Calculated properties

crystal	case	theory	remark	solute segregation energy, referenced to a substitutional site in bulk Ir (negative values favour segregation) [eV]
fcc Ir Σ3(112)[1-10] symmetrical tilt grain boundary with Sn solute	substituting for Ir 3.7 Å from the boundary plane, one solute atom per 0.72 nm²	r²SCAN	this method missed its lab check	-0.08